S replacing O (site 2 of 5) in Y3WO7 in #20 (1 in every 28 substituted) was studied in HSE06 (remark: doubtful: it includes the strain energy of another functional's geometry), where its substitutional energy equals 3.50 eV. An ultrathin sheet of HfSSe in #8 (1-layer slab) was studied in vdW-DF3-opt2, where its calculated electronic band gap equals 0.78 eV.